{"compound": "an extra Na atom in amorphous Cu50Ta50", "system": "relaxed from the largest voids, mean over sites", "method": "PBEsol on r²SCAN geometries", "remark": "the same calculation in r2SCAN missed its lab check; a learned potential made the glass; some hops end in hardly any well; single hops understate the barrier to diffusion", "lowest barrier for a single hop [eV]": 1.16}
{"compound": "Si–N bond cleavage in SiH2(NH2)-NHSiH3 (a cluster model of H-rich nitride or polysilazane) by HF2⁻ in aqueous solution", "system": "3 additional explicit water molecules, 1 M etchant, associative mechanism", "method": "LC-ωPBE-D3(BJ)/SMD//B3LYP-D4", "remark": "this method missed its lab check; no saddle was found, so a constrained structure stands in for it", "G(TS4) − G(separated reactants) for Si-N cleavage at 25 °C [kJ mol⁻¹]": 3.9}
{"compound": "Cl/Si(100)-(2×1) with Cl-Si-Si-Cl dimers", "system": "etch step (*Si)2(*SiCl)Si• + CF4(g) → (*Si)2(*SiCl)SiF + CF3(g) (the dangling bond taking F from CF4), 1.18 nm² surface cell", "method": "RPBE//r²SCAN+rVV10", "remark": "r2SCAN+rVV10 missed its lab check on barriers; semilocal DFT tends to lower or remove radicals' barriers", "energy barrier from the adsorbed reactants to the transition state [eV]": 1.10, "ΔETS vs. isolated reactants [eV]": 1.17, "activation energy of the reverse reaction starting from the adsorbed products [eV]": 1.28, "overall reaction barrier, taken as the greatest climb from any state to a later one on the energy profile including desorption [eV]": 1.17}
{"compound": "5-atom gold nucleus on the clean TiN(100) surface", "system": "best structure from the search, no reaction with the substrate", "method": "RPBE", "remark": "the same calculation in r2SCAN+rVV10 missed its lab check; a larger cell may hold a lower, longer shape", "binding energy per atom relative to isolated adatoms (positive = bound) [eV]": 0.09, "dissociation energy for loss of one atom as an isolated adatom [eV]": 0.11, "per-atom energy with the bulk metal as zero [eV]": 0.30, "energy released per atom on forming the adsorbed cluster from free gas-phase atoms (positive if exothermic) [eV]": 2.16, "fragmentation energy into adsorbed clusters of 3 and 2 atoms [eV]": 0.76}
{"compound": "clean Cu(111) single-crystal surface", "system": "ordered monolayer of the alcohol C8H18O (R-OH → RO* + ½ H2, R = octyl), surface density 4.55 molecules per nm², 1 in each cell", "method": "rev-vdW-DF2", "remark": "this kind of calculation missed its lab check; such changes were mostly too negative", "coating-induced work function change [eV]": -1.64}
{"compound": "amorphous In-Ga oxide (In:Ga = 2:1)", "system": "In atom (bonded to 5 O and 1 H; to 6 O without the defect; 1.96 Å from the defect) at an O vacancy holding two H (charge 0; as two H on metals; the missing O was bonded to 3 In and 1 Ga; nearest metals Ga at 1.9 Å, In at 2.2 Å, In at 2.3 Å, In at 2.5 Å and In at 3.4 Å)", "method": "r2SCAN", "remark": "such values missed their lab check, which had only other elements; a learned potential made the glass", "¹¹⁵In quadrupolar coupling constant C_Q [MHz]": -216, "quadrupolar asymmetry": 0.63}
{"compound": "cubic CdTe", "space_group": "F-43m", "system": "pure shear stress on the (111) plane in the [11-2] direction", "method": "r2SCAN", "Cauchy shear stress at 21% shear strain [GPa]": 1.42, "Cauchy shear stress at 24.5% shear strain [GPa]": 1.53, "Cauchy shear stress at 28% shear strain [GPa]": 1.62, "Cauchy shear stress at 31.5% shear strain [GPa]": 1.70, "Cauchy shear stress at 35% shear strain [GPa]": 1.78, "Cauchy shear stress at 38.5% shear strain [GPa]": 1.87}
{"compound": "RhH(PF3)4 adsorbed on Al/Rh-terminated RhAl(110) precovered with 1.7 CH3CH(CH2)CH3 per nm²", "system": "1.77 nm² cell", "method": "r²SCAN+rVV10//rev-vdW-DF2", "remark": "the same calculation in rev-vdW-DF2 missed its lab check on clean surfaces", "adsorption energy, with more negative values meaning stronger binding [eV]": -0.89, "adsorption energy relative to that on the clean surface (positive = destabilized) [eV]": -0.17}
{"compound": "non-crystalline InGaZnO4 formed by cooling at 3 kelvin per picosecond", "system": "O atom (neighbours Zn at 1.98 Å (which has 4 O), In at 2.13 Å (6 O), Ga at 2.18 Å (5 O), In at 2.20 Å (6 O)), undefected host, quenched structure no. 1", "method": "HSE06 ΔSCF on r²SCAN geometries", "remark": "not checked against measurements; a learned potential made the glass", "O 1s core-level binding energy shift relative to the O average in the defect-free film [eV]": -0.32}
{"compound": "β-Si3N4", "space_group": "P6_3/m", "system": "H at an interstitial site, charge 0, spin 1/2, about C3h symmetry, nucleus: Si with 4 N at 1.73 to 1.74 Å, 3.06 Å from the atom with the most spin, mean of 6 alike", "method": "r²SCAN on HSE06 geometries", "remark": "this charge is never the stable one; the isotropic part lacks core polarization", "²⁹Si Fermi contact term [MHz]": -0.07, "silicon-29 dipolar hyperfine coupling constant (A∥ − A_iso)/2 [MHz]": -0.64}
{"compound": "Si–Ge bond cleavage in Si(OH)3-GeH3 (a cluster model of SiGe) by OH⁻ in aqueous solution", "system": "3 additional explicit water molecules, 1 M etchant, associative mechanism", "method": "LC-ωPBE-D3(BJ)/SMD//B3LYP-D4", "remark": "this method missed its lab check; the change with temperature is unreliable; ωB97M-V's barriers for Ge and SiGe are far above those from measured etch rates", "common logarithm of the transition-state theory (TST) rate per bond per second in 1 molar etchant at 80 °C": 4.5}
{"compound": "uncovered (111) face of aluminum", "system": "surface Al atom (bonded to 7 Al, and to O of the adsorbate; 0.3 Å above the adsorbate-free surface's top heavy atom) beside intact adsorbed acetylacetone (enol), adsorbed at an areal density of 0.91/nm²", "method": "r²SCAN ΔSCF on r²SCAN+rVV10 geometries", "remark": "its lab check passed, but had no case like this", "aluminum 2p3/2 electron binding energy below the Fermi level after calibration against a single experimental peak [eV]": 73.13, "ΔEB(Al 2p3/2) relative to the substrate line [eV]": 0.48, "initial-state component of the Al 2p3/2 binding energy shift with respect to the substrate line [eV]": 0.43, "final-state term of ΔEB(Al 2p3/2) relative to the substrate peak [eV]": 0.05}
{"compound": "polar orthorhombic (Pca21) ZrO2 with Y on 12.5% of the cation sites and Ta on 12.5% of the cation sites", "system": "σ = 0, Zr24Y4Ta4O64 SQS (one configuration), homogeneous P reversal through Pbcm, O anions traversing the metal planes", "method": "r²SCAN+rVV10", "average volume per cation in the transition-state structure [Å³]": 33.41, "calculated VBM–CBM gap (at the transition state) [eV]": 3.99}
{"compound": "*CH3C → *CH2C + *H on Mo5Si3(110) (Si-terminated)", "method": "rev-vdW-DF2", "remark": "this method missed its lab check", "activation energy from the adsorbed reactant [eV]": 0.57}
{"compound": "ML PtSe2/ML Ga2S3 vdW heterostructure (Ga2S3 in the polar α-In2Se3 phase)", "system": "1×1/1×1 stacking, polar layer strained to match, polarization pointing toward PtSe2 on its tetrahedral side", "method": "r²SCAN+rVV10", "remark": "not checked against measurements", "layer-layer binding energy [meV/Å²]": 16.64, "d_int (distance between the layers' facing atomic planes) [Å]": 3.090, "V(top vacuum) − V(bottom vacuum) [V]": 1.342, "transferred electron density Δn from the polar layer to PtSe2 [×10¹² cm⁻²]": 4.34}
{"compound": "vacuum-separated HfO2 (001) slab containing 6 cation planes and constructed from the non-centrosymmetric orthorhombic structure (space group Pca2_1)", "system": "[001] polar axis, NH groups replacing oxygen one for one, 2 per 26 Å² on each face, face polarity from the unrelaxed cut", "method": "LDA on r²SCAN+rVV10 geometries", "remark": "not checked against measurements; the film left that phase as it relaxed, and what it became depends on the search; sensitive to the arrangement of H", "ΔE_vac (P+ surface minus P− surface) [eV]": 0.00}
{"compound": "Al(C2H5)3 adsorbed on Al/Ni-terminated NiAl(110)", "method": "rev-vdW-DF2", "remark": "this method missed its lab check on binding energies", "Gibbs free energy change on adsorption (harmonic) at 200 °C and 10 Pa [eV]": 0.24, "Gibbs free energy change on adsorption (harmonic) at 300 °C and 10 Pa [eV]": 0.53, "Gibbs free energy change on adsorption (harmonic) at 400 °C and 10 Pa [eV]": 0.82}
{"compound": "O-deficient, Sb-doped monoclinic ZrO2 (P21/c), 12.5% of cation sites holding Sb and 3.12% of O sites empty for charge neutrality", "system": "0 GPa, Zr28Sb4O62 quasirandom supercell, single configuration", "method": "r²SCAN+rVV10", "remark": "not checked against measurements", "ΔE relative to the polar Pca2_1 phase [meV per formula unit]": -15.4}
{"compound": "quartz (SiO2)", "space_group": "P3_221", "system": "B atom occupying an O lattice site", "method": "r2SCAN", "remark": "the spin is unsure", "number of unpaired electrons (q = +3)": 0.0, "number of unpaired electrons (q = 0)": 1, "number of unpaired electrons (q = -1)": 2, "number of unpaired electrons (q = -2)": 1}
{"compound": "the gas-phase ion-pair formation e⁻ + SnH3(SH) → SnH3⁺ + SH⁻ + e⁻", "method": "r²SCAN-D4//ωB97X-D3(BJ)", "remark": "not checked against measurements", "0 K thermochemical limit for the reaction [eV]": 8.54}
{"compound": "one CO2 molecule on free-standing monolayer h-BN with a ten-atom hole (two fused rings) whose 8 rim atoms each carry one H", "system": "the relaxed defect's two sides differ, and one is called the upper, in its physisorption well on the upper side", "method": "r²SCAN+rVV10", "height of its centre of mass above the sheet's mid-plane [Å]": 2.04, "radial distance of the mass center from the surface normal through the defect center [Å]": 0.88, "acute angle between the molecule's axis and the sheet's normal [degrees]": 64, "charge carried by the molecule according to Bader partitioning [e]": -0.02, "shortest contact distance d_min from O in the molecule to H in the sheet [Å]": 2.40, "shortest contact distance d_min from O in the molecule to B in the sheet [Å]": 3.17}
{"compound": "monoclinic GaAl7N8", "space_group": "Cm", "system": "Ta atom occupying an Al lattice site, ordered alloy, 4b site with 4 N nearest neighbors at an average distance of 1.89 Å, under the growth conditions most favorable for the defect, Δμ_Ta = -1.4 eV and Δμ_Al = -1.96 eV relative to the elemental phases", "method": "r²SCAN with HSE06 band edges", "remark": "the defect may not keep this charge in a larger cell; not checked against measurements", "E_form at the VBM (q = -2) [eV]": 14.64}
{"compound": "amorphous In-Ga-Zn oxide (In:Ga:Zn = 3:1:1)", "system": "O atom (bonded to 2 In and 2 Zn at 1.99 to 2.17 Å), defect-free, quenched sample 3", "method": "LAK on r²SCAN geometries", "remark": "such values missed their lab check; a learned potential made the glass", "electric quadrupole coupling constant C_Q of the O-17 nucleus [MHz]": 2.82}
{"compound": "wurtzite Al0.67Sc0.33N with Ga on 8.33% of the cation sites", "system": "stress-free, one quasi-random Al28Sc16Ga4N48 cell, single domain", "method": "PBEsol", "remark": "not checked against measurements", "e33 [C/m²]": 2.58, "e31 [C/m²]": -0.75, "e15 [C/m²]": -0.26, "e31,f piezoelectric coefficient of a substrate-clamped film [C/m²]": -2.53}